Crystal & Space group & Case & Theory & Atomic volume [Å^3/atom] \\
\hline
Lu$_2$Ca$_3$Ge$_5$ & Pnma, No. 62 & - & r2SCAN & 23 \\
Bi$_{10}$Ti$_6$La$_2$Na & Fmmm, No. 69 & - & r²SCAN+rVV10 & 27 \\
Cd$_4$Nd$_4$Ba$_4$OF & I$\bar{4}$, No. 82 & - & r²SCAN+rVV10 & 33 \\
B$_2$TeF$_6$ & P3$_1$, No. 144 & - & r²SCAN+rVV10 & 17 \\
ordered KTa$_{0.5}$Nb$_{0.5}$O$_3$ & Pm, No. 6 & no spin & HSE06 & 13 \\
AlGaCa$_2$O$_5$ & Ima2, No. 46 & - & HSE06 & 12 \\
V6Cu7Al & C2/m & - & r2SCAN & 13 \\
Bi12SnO19 & R3 & - & r²SCAN+rVV10 & 16 \\